CsCl-type MnRh / r²SCAN / chroma C* 3 / lightness L* 81 / redness a* 1 / yellowness b* 3 / least plasma energy over polarisations 3.50 eV / ratio of the second-greatest to the greatest of the three principal plasma energies 1
tetragonal intermetallic MnIr2 (space group I4/mmm) / r²SCAN / chroma C* 1 / lightness L* 86 / redness a* -1 / yellowness b* 0.0 / least plasma energy over polarisations 3.65 eV / ratio of the second-greatest to the greatest of the three principal plasma energies 0.97
trigonal intermetallic Sc2CoCuSn2 (space group P3m1) / r²SCAN+rVV10 / chroma C* 3 / lightness L* 75 / redness a* 0.00 / yellowness b* 3 / least plasma energy over polarisations 1.73 eV / ratio of the second-greatest to the greatest of the three principal plasma energies 0.92
hexagonal intermetallic ZrMn6GaSn5 (space group P-6m2) / r²SCAN / chroma C* 3 / lightness L* 78.6 / redness a* 1 / yellowness b* 3 / least plasma energy over polarisations 1.14 eV / ratio of the second-greatest to the greatest of the three principal plasma energies 0.55
tetragonal intermetallic Pt4Au5 (space group I4/mmm) / r²SCAN / chroma C* 7 / lightness L* 88 / redness a* 1 / yellowness b* 7 / least plasma energy over polarisations 5.44 eV / ratio of the second-greatest to the greatest of the three principal plasma energies 1
Mn3Pt (space group P63/mmc) / r²SCAN / chroma C* 1 / lightness L* 78 / redness a* 1 / yellowness b* -1 / least plasma energy over polarisations 2.95 eV / ratio of the second-greatest to the greatest of the three principal plasma energies 0.73
Cr2AlB2 MAB phase / r²SCAN / chroma C* 7 / lightness L* 79 / redness a* -1 / yellowness b* 7 / least plasma energy over polarisations 1.09 eV / ratio of the second-greatest to the greatest of the three principal plasma energies 0.53
orthorhombic HoMnGe (holmium manganese germanide) (space group Pnma) / r²SCAN / chroma C* 4 / lightness L* 74.5 / redness a* -1 / yellowness b* 4 / least plasma energy over polarisations 0.91 eV / ratio of the second-greatest to the greatest of the three principal plasma energies 0.70
tetragonal ThFe2Ge2 (thorium iron germanide) (space group I4/mmm) / r²SCAN / chroma C* 5 / lightness L* 75.5 / redness a* 2 / yellowness b* 5 / least plasma energy over polarisations 1.56 eV / ratio of the second-greatest to the greatest of the three principal plasma energies 0.82
antiperovskite Mn3PtN / r²SCAN / chroma C* 4 / lightness L* 77.3 / redness a* 2 / yellowness b* 4 / least plasma energy over polarisations 1.07 eV / ratio of the second-greatest to the greatest of the three principal plasma energies 1
cubic Ba5Ir6O18 (barium iridium oxide) (space group Im-3) / r²SCAN / chroma C* 13 / lightness L* 48 / redness a* 13 / yellowness b* -1 / least plasma energy over polarisations 0.54 eV / ratio of the second-greatest to the greatest of the three principal plasma energies 0.70
tetragonal CaFe2Si2 (calcium iron silicide) (space group I4/mmm) / r²SCAN / chroma C* 5 / lightness L* 76 / redness a* -1 / yellowness b* 4.3 / least plasma energy over polarisations 1.64 eV / ratio of the second-greatest to the greatest of the three principal plasma energies 0.96
hexagonal intermetallic Pu2Ga3Al (space group P63/mmc) / r²SCAN / chroma C* 1 / lightness L* 80 / redness a* 0.00 / yellowness b* 1 / least plasma energy over polarisations 1.78 eV / ratio of the second-greatest to the greatest of the three principal plasma energies 0.77
orthorhombic CoNiSi (cobalt nickel silicide) (space group Pnma) / r²SCAN / chroma C* 5 / lightness L* 77 / redness a* -1 / yellowness b* 5 / least plasma energy over polarisations 1.52 eV / ratio of the second-greatest to the greatest of the three principal plasma energies 0.85
rhombohedral Bi3Cu2Sb3O14 (space group R-3m) / r²SCAN / chroma C* 3 / lightness L* 49.7 / redness a* 0.00 / yellowness b* -3 / least plasma energy over polarisations 0.34 eV / ratio of the second-greatest to the greatest of the three principal plasma energies 0.70
L21 Co2HfAl / r²SCAN / chroma C* 4 / lightness L* 72 / redness a* 2 / yellowness b* -3 / least plasma energy over polarisations 1.28 eV / ratio of the second-greatest to the greatest of the three principal plasma energies 1
D019 Mn3Ga (space group P63/mmc) / r²SCAN / chroma C* 4 / lightness L* 74 / redness a* 3 / yellowness b* 2 / least plasma energy over polarisations 2.45 eV / ratio of the second-greatest to the greatest of the three principal plasma energies 0.83
Mn3SnC (space group Pm-3m) / r²SCAN / chroma C* 2 / lightness L* 75.1 / redness a* 1 / yellowness b* 1 / least plasma energy over polarisations 2.43 eV / ratio of the second-greatest to the greatest of the three principal plasma energies 1
L21 Co2HfGa / r²SCAN / chroma C* 4 / lightness L* 73 / redness a* 2 / yellowness b* -3 / least plasma energy over polarisations 1.24 eV / ratio of the second-greatest to the greatest of the three principal plasma energies 1
hexagonal AlTi2V2N3 (aluminum titanium vanadium nitride) (space group P63/mmc) / r²SCAN / chroma C* 3 / lightness L* 82 / redness a* 0.00 / yellowness b* 3 / least plasma energy over polarisations 1.02 eV / ratio of the second-greatest to the greatest of the three principal plasma energies 0.44